Zr4NiZn3 [P4/mmm], substitutional mercury on the zinc site (site 2 of 2), substituted fraction x = 1/12
functional: r2SCAN
D(E) averaged from about 0.4 eV below to about 0.4 eV above E_F: 0.770 states/eV per atom